First-principles data

Crystal, System, Theory, Remark, Result
bare Ag(111), "ordered monolayer of the sulfonic acid C4H10O3S (R-SO3H → RSO3* + ½ H2, R = butyl), 3.47 molecules per nm², 1 per cell", rev-vdW-DF2, -, number of gauche bonds in the tails 0 per cell; mean number of bonds to the surface 3 per molecule; mean bond length from the molecule's O to the surface's Ag 2.34 Å
pristine m-ZrO2(-111), "ordered monolayer of the phosphonic acid C11H25O4P (R-PO(OH)2 → RPO3H* + H*, R = 11-hydroxyundecyl, H* on a surface anion), 2-molecule cell, 4.51 molecules/nm²", rev-vdW-DF2, "a proton has passed between the heads, so the equation gives their average form", number of gauche bonds in the tails 0 per cell; mean number of bonds to the surface 1.5 per molecule; mean bond length from the molecule's O to the surface's Zr 2.19 Å
bare (100)-oriented TiN surface, "ordered monolayer of the sulfonic acid C4H10O3S (R-SO3H → RSO3* + ½ H2, R = butyl), 1-molecule cell, 3.74 molecules/nm²", rev-vdW-DF2, -, number of gauche bonds in the tails 0 per cell; mean number of bonds to the surface 2 per molecule; mean bond length from the molecule's O to the surface's Ti 2.08 Å
"OH-terminated 4H-SiC(0001), one OH per outermost Si atom", "ordered monolayer of the aminosilane C12H29NSi (O-H* + R-SiMe2(NMe2) → O-SiMe2R* + HNMe2, R = octyl), 1-molecule cell, 2.44 molecules/nm²", rev-vdW-DF2, on the hexagonally stacked one of this polytype's two terraces, number of gauche bonds in the tails 0 per cell; mean number of bonds to the surface 1 per molecule; bond length from the molecule's Si to the surface's O 1.68 Å